Computed values

## Nb1 Si4 Ti3 (Pm)
r2SCAN meta-GGA results
average Nb-site bond length (7 nearest neighbors): 2.645 angstrom

## B6 Mo2 Nb3 W1 (C2)
r2SCAN meta-GGA results
average Nb-site bond length (7 nearest neighbors): 2.401 angstrom

## Ge2 Nb1 Si2 Ti3 (Pm)
r2SCAN meta-GGA results
average Nb-site bond length (7 nearest neighbors): 2.675 angstrom

## Nb1 Si4 Zr3 (Pm)
r2SCAN meta-GGA results
average Nb-site bond length (7 nearest neighbors): 2.723 angstrom